First-principles data

* ordered HfTaSe3.5Te0.5 (space group No. 6), neutral Ta_i, 24-atom supercell, referenced to the pure elements: rVV10 ΔEf 0.35 eV
* NbMo3C2N2 (space group No. 187), neutral Va_N, 32-atom supercell, referenced to the pure elements: mBEEF (remark: doubtful: it includes the strain energy of another functional's geometry) ΔEf 2.99 eV
* ordered Mg0.5Zn0.5Ga2O4 (space group No. 12), neutral O_i, 28-atom supercell, referenced to the pure elements: DFT (PBEsol) ΔEf 2.30 eV
* BaCu3S3 (space group No. 223), neutral S_i, 28-atom supercell, referenced to the pure elements: DFT (r2SCAN) ΔEf 0.92 eV
* TiMoCN (space group No. 186), neutral Mo_Ti, 32-atom supercell, referenced to the pure elements: SevenNet-l3i5 (machine-learned potential) ΔEf 0.99 eV
* Ti3CoAl8 (space group No. 10), neutral Co_Ti (next to 10 Al and 2 Co), 24-atom supercell, referenced to the pure elements: SevenNet-0 (machine-learned potential) ΔEf 0.65 eV
* FePt3Ni12 (space group No. 139), neutral Va_Ni (next to 8 Ni and 4 Pt), 32-atom supercell, referenced to the pure elements: MACE-MPA-0 (machine-learned potential) ΔEf 1.35 eV
* Ti5Ru6Al (space group No. 71), neutral Va_Ti (site 1 of 3), 24-atom supercell, referenced to the pure elements: DFT (PBEsol) ΔEf 4.96 eV
* Rh2Al3 (space group No. 164), neutral Rh_i, supercell size: 30 atoms, chemical potential limit: Al-rich: r2SCAN+SOC (remark: doubtful: it includes the strain energy of another functional's geometry) ΔEf -0.86 eV
* Nb3Ni (space group Pm-3n), neutral Nb vacancy, 32-atom cell, Ni-rich: SevenNet-l3i5 (machine-learned potential) ΔEf 1.93 eV
* GaAl2N3 (space group No. 157), neutral Va_N (next to 4 Al), 36-atom supercell, referenced to the pure elements: DFT (r2SCAN) ΔEf 6.87 eV
* Sc4GaC2Bi (space group No. 187), neutral Va_Bi, 32-atom supercell, referenced to the pure elements: MS-B86bl (remark: doubtful: it includes the strain energy of another functional's geometry) ΔEf 1.29 eV
* ScAs (space group No. 194), neutral As_i, supercell size: 32 atoms, chemical potential limit: Sc-rich: mBEEF (remark: doubtful: it includes the strain energy of another functional's geometry) ΔEf 4.97 eV
* Ba2SrAg6 (space group No. 162), neutral Va_Ag, 27-atom supercell, referenced to the pure elements: hybrid DFT (HSE06) (remark: doubtful: it includes the strain energy of another functional's geometry) ΔEf 0.54 eV
* La9In3C2 (space group No. 164), neutral In_i, 28-atom supercell, referenced to the pure elements: DFT (PBEsol) ΔEf 1.24 eV
* La2AsSe (space group R-3m), neutral O interstitial, 28-atom cell, from the pure elements: DFT (r2SCAN) ΔEf -4.23 eV